Simulation summary

SiH2I2* on CsCl-structured RuSi(110), Ru/Si-terminated, precovered with 12.3 O nm⁻², 0.97 nm² surface supercell; rev-vdW-DF2 (remark: this method missed its lab check on clean surfaces; the surface itself rearranges; the layer rearranges into a lower form than its reference; it may split as it lands; the search may have missed a lower arrangement of the layer; may include a further rebuilding of the surface); adsorption energy, with more negative values meaning stronger binding -0.60 eV
RuCp2 adsorbed on bare amorphous Al2O3, coverage 0.90 per nm², intact; RPBE-D3//r²SCAN+rVV10 (remark: not checked against measurements; one small patch, and a learned potential made the glass; a bond of the surface opens); Ead (negative values indicate attraction to the surface) -1.27 eV
SiH2I2* on NbSi2(10-12) (Si-terminated) with 9.1 Cl per nm² pre-adsorbed, 1.53 nm² surface supercell; r²SCAN+rVV10//rev-vdW-DF2 (remark: the same calculation in rev-vdW-DF2 missed its lab check on clean surfaces; the surface itself rearranges; the layer rearranges into a lower form than its reference; it may split as it lands; the layer has a lower arrangement that the search missed; the search may have missed a lower arrangement of the layer; may include a further rebuilding of the surface); adsorption energy, with more negative values meaning stronger binding -0.39 eV
Pt(MeCp)Me3 adsorbed on bare In0.5Ga0.5As(110), intact molecule, surface coverage 0.69 nm^-2; RPBE-D3//r²SCAN+rVV10 (remark: the same calculation in r2SCAN+rVV10 missed its lab check; partly dissociated, with a bond stretched by over 18%; the alloy is an ordered stand-in); Ead (negative values indicate attraction to the surface) -0.99 eV
hexafluoroacetylacetone (enol) adsorbed on Si(111), with one Cl on each top Si atom, coverage 0.87 per nm², intact; HSE06-D3//r²SCAN+rVV10 (remark: not checked against measurements); Ead (negative values indicate attraction to the surface) -0.36 eV
CH3CH2I adsorbed on Ir(111) with a precoverage of 7.8 CO nm⁻², 1.03 nm² surface supercell; r²SCAN+rVV10//rev-vdW-DF2 (remark: the same calculation in rev-vdW-DF2 missed its lab check on clean surfaces; the layer rearranges into a higher form than its reference, and a lower one may exist); adsorption energy, with more negative values meaning stronger binding -1.05 eV; ΔΔE_ads vs. clean surface (positive = weaker binding) 0.37 eV
Ru(acac)2(CO)2 adsorbed on Ru(0001) precovered with 7.5 O per nm², 1.59 nm² cell, acac: acetylacetonate; RPBE//rev-vdW-DF2 (remark: the same calculation in rev-vdW-DF2 missed its lab check on clean surfaces); adsorption energy, with more negative values meaning stronger binding 1.73 eV; ΔΔE_ads vs. clean surface (positive = weaker binding) 1.20 eV
IrF6 adsorbed on Si-terminated IrSi(011) (axes b < a < c) precovered with 3.8 N(CH3)2 per nm², 1.57 nm² cell; RPBE//rev-vdW-DF2 (remark: the same calculation in rev-vdW-DF2 missed its lab check on clean surfaces; the layer rearranges into a higher form than its reference, and a lower one may exist); adsorption energy, with more negative values meaning stronger binding -3.13 eV
SiMe3(OH) adsorbed on bare monoclinic HfO2(-111), intact molecule, surface coverage 0.76 nm^-2; RPBE-D3//r²SCAN+rVV10 (remark: not checked against measurements; at best metastable, as a reacted form is lower in r2SCAN+rVV10); Ead (negative values indicate attraction to the surface) -1.38 eV
RhH(PF3)4 adsorbed on Rh(111) precovered with 7.6 H per nm², 1.57 nm² cell; optB88-vdW//rev-vdW-DF2 (remark: the same calculation in rev-vdW-DF2 missed its lab check on clean surfaces); adsorption energy, with more negative values meaning stronger binding -1.55 eV
NH2 on clean Au(111), intact molecule, surface coverage 0.86 nm^-2; RPBE (remark: the same calculation in r2SCAN+rVV10 missed its lab check; the real surface's reconstruction is left out); Ead (negative values indicate attraction to the surface) -1.32 eV
adsorbed CH3NCCH2 on Al-terminated Ni2Al3(10-11); RPBE//rev-vdW-DF2 (remark: the same calculation in rev-vdW-DF2 missed its lab check); adsorption energy, with more negative values meaning stronger binding -2.32 eV; ΔEf (vs. CH4(g), NH3(g), H2(g)) 3.05 eV
N2H4 adsorbed on bare Pd(111), coverage 0.95 per nm², intact; RPBE (remark: the same calculation in r2SCAN+rVV10 missed its lab check); Ead (negative values indicate attraction to the surface) -0.56 eV
N2H4 on clean Ta(110), intact molecule, surface coverage 0.81 nm^-2; RPBE (remark: the same calculation in r2SCAN+rVV10 missed its lab check); Ead (negative values indicate attraction to the surface) -0.97 eV
SiHCl3 adsorbed on Si-terminated MnP-type RhSi(011) (axes b < a < c) precovered with 20.2 Rh per nm², 1.58 nm² cell; r²SCAN+rVV10//rev-vdW-DF2 (remark: the same calculation in rev-vdW-DF2 missed its lab check on clean surfaces; an adsorbed state may be short-lived; it may split as it lands); adsorption energy, with more negative values meaning stronger binding -1.08 eV; ΔΔE_ads vs. clean surface (positive = weaker binding) -0.53 eV
GeH4 adsorbed on hydroxylated wurtzite ZnO(0001), with 5.6 bridging OH per nm², coverage 0.92 per nm², intact; RPBE-D3//r²SCAN+rVV10 (remark: not checked against measurements; the slab has an unscreened polarization field); Ead (negative values indicate attraction to the surface) -0.44 eV
HBr on fluorinated monoclinic ZrO2(001) with F_br at 7.5 nm⁻², intact molecule, surface coverage 0.93 nm^-2; RPBE-D3//r²SCAN+rVV10 (remark: not checked against measurements; at best metastable, as a reacted form is lower in r2SCAN+rVV10); Ead (negative values indicate attraction to the surface) -0.40 eV
Al(dmap)(CH3)2 adsorbed on Al/Cu-terminated η2-CuAl(001) (axes b < c < a), dmap: 1-dimethylamino-2-propoxide; optB88-vdW//rev-vdW-DF2 (remark: the same calculation in rev-vdW-DF2 missed its lab check); adsorption energy, with more negative values meaning stronger binding -1.99 eV; formation energy w.r.t. Al(s) + CH4(g) + H2O(g) + NH3(g) + H2(g) 1.92 eV
Co(CH2CHCH2)(CO)3 on Co/Si-terminated CoSi(100) with 5.1 preadsorbed I atoms/nm², 1.56 nm² surface supercell; RPBE//rev-vdW-DF2 (remark: the same calculation in rev-vdW-DF2 missed its lab check on clean surfaces); adsorption energy, with more negative values meaning stronger binding 0.18 eV
CH2 adsorbed on α-cristobalite SiO2(101) with 2.4 OSiMe3 and 2.4 OH per nm², coverage 0.61 per nm², intact; ωB97M-V//r²SCAN+rVV10 (remark: not checked against measurements; distant slab atoms move, so it may depend on the cell's size; one of several forms of this termination; at best metastable, as a reacted form is lower in r2SCAN+rVV10); Ead (negative values indicate attraction to the surface) -0.25 eV
adsorbed MoOI on Si-terminated Mo5Si3(110); optB88-vdW//rev-vdW-DF2 (remark: the same calculation in rev-vdW-DF2 missed its lab check); adsorption energy, with more negative values meaning stronger binding -5.34 eV; formation energy (reference phases: Mo(s), HI(g), H2O(g), H2(g)) -2.18 eV
HF on the Si-terminated tetragonal WSi2(112) surface at an initial F coverage of 12.1 atoms/nm², 1.24 nm² surface supercell; optB88-vdW//rev-vdW-DF2 (remark: the same calculation in rev-vdW-DF2 missed its lab check on clean surfaces; the surface itself rearranges; an adsorbed state may be short-lived; the layer has a lower arrangement that the search missed; the search may have missed a lower arrangement of the layer; may include a further rebuilding of the surface); adsorption energy, with more negative values meaning stronger binding -0.36 eV; ΔΔE_ads vs. clean surface (positive = weaker binding) -0.09 eV
MoF6 adsorbed on bare AlN(10-10), coverage 1.08 per nm², intact; HSE06-D3//r²SCAN+rVV10 (remark: not checked against measurements; the gap nearly closes, so it's sensitive to the cell and method; at best metastable, as a reacted form is lower in r2SCAN+rVV10); Ead (negative values indicate attraction to the surface) -3.03 eV
adsorbed acetylacetonato complex AlH2(acac) on Co(0001), acac: acetylacetonate; r²SCAN+rVV10//rev-vdW-DF2 (remark: the same calculation in rev-vdW-DF2 missed its lab check; some starts fell apart, so it may be short-lived); adsorption energy, with more negative values meaning stronger binding -2.02 eV; formation energy (reference phases: Al(s), CH4(g), H2O(g), H2(g)) 2.91 eV
CoCp(CO)2 adsorbed on GaN(0001), with NH2 on three in four of the top Ga atoms and NH3 on the rest, intact molecule, surface coverage 0.95 nm^-2; ωB97M-V//r²SCAN+rVV10 (remark: not checked against measurements; the slab has an unscreened polarization field); Ead (negative values indicate attraction to the surface) -0.64 eV
CO on unterminated Ge(111)-(2×2) adatom/rest-atom surface, intact molecule, surface coverage 0.60 nm^-2; HSE06-D3//r²SCAN+rVV10 (remark: the same calculation in r2SCAN+rVV10 missed its lab check; at best metastable, as a reacted form is lower in r2SCAN+rVV10); Ead (negative values indicate attraction to the surface) -0.23 eV
trimethylchlorosilane adsorbed on clean TiC(100), intact molecule, surface coverage 0.82 nm^-2; rev-vdW-DF2 (remark: the same calculation in r2SCAN+rVV10 missed its lab check; at best metastable, as a reacted form is lower in r2SCAN+rVV10); Ead (negative values indicate attraction to the surface) -0.55 eV
Ni(CO)4 adsorbed on the Si-terminated (111) face of NiSi2 after preadsorption of 2.6 N(CH3)2 species per nm², 1.15 nm² surface supercell; r²SCAN+rVV10//rev-vdW-DF2 (remark: the same calculation in rev-vdW-DF2 missed its lab check on clean surfaces; an adsorbed state may be short-lived); adsorption energy, with more negative values meaning stronger binding -0.65 eV; ΔΔE_ads vs. clean surface (positive = weaker binding) -0.22 eV
WF6 adsorbed on amorphous Ta2O5 with 4.7 OH per nm², coverage 0.79 per nm², intact; ωB97M-V//r²SCAN+rVV10 (remark: not checked against measurements; one small patch, and a learned potential made the glass; the surface is metastable, as it has a lower form); Ead (negative values indicate attraction to the surface) -1.19 eV
Si2H6 adsorbed on a free monolayer of WS2, coverage 0.72 per nm², intact; HSE06-D3//r²SCAN+rVV10 (remark: not checked against measurements); Ead (negative values indicate attraction to the surface) -0.53 eV
TiBr4 adsorbed on Al-terminated γ-TiAl(110) precovered with 6.6 C2H5 per nm², 1.37 nm² surface supercell; r²SCAN+rVV10//rev-vdW-DF2 (remark: the same calculation in rev-vdW-DF2 missed its lab check on clean surfaces; the surface itself rearranges; the energy of spin polarization is rev-vdW-DF2's; the program warned about an electronic state; may include a further rebuilding of the surface; the slab's lower magnetic state isn't used); adsorption energy, with more negative values meaning stronger binding -0.63 eV
Cl2 adsorption on fluorinated bixbyite In2O3(111), bridging F coverage 3.4 nm⁻², intact molecule, surface coverage 0.56 nm^-2; r²SCAN+rVV10 (remark: not checked against measurements); Ead (negative values indicate attraction to the surface) -0.67 eV